First-principles data

TaWC2 in P4/mmm, +1.5% biaxial strain in the (001) plane, other dimensions held / PET-OMAD-S (machine-learned potential) / frequency of the lowest Γ-point optical mode (negative values denote imaginary frequencies) -68.01 1/cm
tetragonal Ti<sub>2</sub>BiLuO<sub>6</sub> in P4/mmm, No. 123 / DFT (LDA) (remark: without LO-TO splitting) / highest phonon wavenumber at q = 0 (without LO–TO splitting) 759 1/cm
orthorhombic ordered Mg<sub>0.25</sub>Zn<sub>0.75</sub>O in Amm2, No. 38, uniaxial [100] strain of -1% / PET-OMAD-S (machine-learned potential) / cell volume per atom 12.3 Å^3/atom
BiSbTe<sub>3</sub>, 2D slab, under an in-plane biaxial strain of +0.8% / DFT (LDA) / total energy per atom referenced to zero strain 0.878 meV atom⁻¹ / avg. in-plane σ<sub>2D</sub> (tension > 0) 0.613 N/m